Task: estimate the HSE06 on r²SCAN geometries result for rhombohedral InGaZnO$_{4}$ (R3m) with W substituting for 11.1% of the In (1.4×10²¹ dopants per cm³) (layered Ga/Zn ordering, periodically repeated neutral impurities of C$_{s}$ symmetry, r2SCAN lattice of the pure host crystal, spin-orbit coupling not included) (remark: not checked against measurements; dopant states pin the Fermi level, so the carrier count is an estimate).
Answer: mean energy of the majority-spin W d level in the conduction band (above the valence band edge) 3.37 eV, bottom of the majority-spin W d level in the conduction band (above the valence band edge) 3.27 eV, top of the majority-spin W d level in the conduction band (above the valence band edge) 3.53 eV, filling of the majority-spin W d level in the conduction band 100 % and share on W of the majority-spin W d level in the conduction band 76 %